Formula, Symmetry, Case, Theory, Remark, Result
In3CdRh2, "Fmmm, orthorhombic", -, hybrid DFT (HSE06), -, mean density of states in a window of roughly ±0.2 eV centred on E_F 0.377 states/eV per atom
Ruddlesden–Popper Sr3Ti2O7, I4/mmm, +0.8% biaxial strain in the (001) plane, r2SCAN+D3(BJ)-ATM, without LO-TO splitting, highest phonon wavenumber at q = 0 (without LO–TO splitting) 704 cm⁻¹
Al2GaYN4, "Cm, monoclinic", -, hybrid DFT (HSE06), -, calculated smallest direct gap 3.913 eV
K2GeH6, "Fm-3m, cubic", -, DFT (r2SCAN), -, wavenumber of the lowest-lying optical phonon at the Brillouin zone centre (negative if imaginary) 125.8 cm⁻¹
Cd2ZnBeS4, "P-42m, tetragonal", -, PBEsol+D3(BJ), -, directionally averaged hole effective mass (harmonic mean) 0.432 m0; Voigt–Reuss–Hill shear modulus 27.38 GPa; isotropic Young's modulus in the Voigt–Reuss–Hill (VRH) scheme 73.51 GPa; highest zone-center phonon frequency of the computed cell 507.0 cm⁻¹; Hill-averaged Poisson ratio 0.342; polycrystalline longitudinal elastic wave velocity v_l 5.047 km s⁻¹
ZnRh5, "P4/mmm, tetragonal", -, rVV10, -, mean density of states in a window of roughly ±0.2 eV centred on E_F 1.388 states/eV per atom
Sc2TeSe3, P1, -1.5% biaxial strain in the (010) plane, DFT-PBEsol, -, wavenumber of the lowest-lying optical phonon at the Brillouin zone centre (negative if imaginary) 45.88 cm⁻¹
Co2YP2, "I4/mmm, tetragonal", -, PET-OMat-S (machine-learned potential), -, incompressibility 151 GPa